bare amorphous InGaZnO4, surface O atom (bonded to 2 Ga, and to Ti of the adsorbate; 0.2 Å below the adsorbate-free surface's top heavy atom) beside intact adsorbed Ti(NMe2)4, coverage 0.86 per nm² / PBEsol ΔSCF on r²SCAN+rVV10 geometries (remark: its lab check passed, but had no case like this; one small patch, and a learned potential made the glass; at best metastable, as a reacted form is lower) / O 1s binding energy (referenced to the vacuum level of the adsorbate-free surface, calibrated to one measured line): 536.00 eV / O 1s binding energy shift relative to the substrate peak: -0.09 eV
OH-terminated amorphous SiO2 (4.1 OH nm⁻²), bis(ethylcyclopentadienyl)ruthenium adsorbed on a full inhibitor layer of trimethoxy(phenyl)silane (bound by SiPh(OMe)3 + H* → SiC8H11O2* + CH4O; 2.1 per nm²), 1.45 nm² cell, gas at 10 Pa / transition-state theory on rev-vdW-DF2//r²SCAN+rVV10 (remark: not checked against measurements; one patch of a glass that a learned potential made; the slab has a lower form; with estimated vibrations) / log10 θ_mol,eq (fractional, non-reactive) at 250 °C: -9.2
Mo(110) (clean surface), reaction AlEt3 → AlEt2* + Et* (AlEt3 = triethylaluminium) at a full inhibitor layer of (dimethylamino)trimethylsilane (bound by SiMe3(NMe2) → SiC5H14N* + ½ H2; 2.0 per nm²), 1.54 nm² cell, gas at 10 Pa / transition-state theory on optB88-vdW//r²SCAN+rVV10 (remark: not checked against measurements; the inhibitors move aside, over an unknown barrier; with estimated vibrations) / Ea(from adsorbed state, 250 °C) in the Arrhenius rate law: 0.23 eV / base-10 logarithm of the unimolecular rate constant from the adsorbed state in s⁻¹ at 250 °C: 10.8 / log10 kr (reverse reaction, kr in s⁻¹) at 250 °C: 4.4 / log10 of the reactive sticking probability at 250 °C: -2.7
AlH(iPr-amd) adsorbed on Al-terminated θ-CuAl2(001), iPr-amd: N,N'-diisopropylacetamidinate / rev-vdW-DF2 (remark: this method missed its lab check) / ΔE_form (ref. Al(s), CH4(g), NH3(g), H2(g)): 4.72 eV
Ru(0001), with a quarter layer of O in hcp hollows (2×2), surface Ru atom (bonded to O and 9 Ru, and to Cl of the adsorbate; 1.1 Å below the adsorbate-free surface's top heavy atom; one of 2 alike) beside the adsorbed product of the step MoO2Cl2 → MoO2Cl* + Cl*, coverage 0.99 per nm² / r²SCAN ΔSCF on r²SCAN+rVV10 geometries (remark: its lab check passed, but had no case like this; the product may have lower forms) / Ru 3d5/2 core-level binding energy relative to EF (calibrated against one experimental peak): 280.08 eV / Ru 3d5/2 binding energy shift relative to the substrate peak: 0.09 eV / Ru 3d5/2 BE shift from the substrate line (initial-state part only): 0.16 eV / final-state component of the Ru 3d5/2 CLS (referenced to the substrate line): -0.07 eV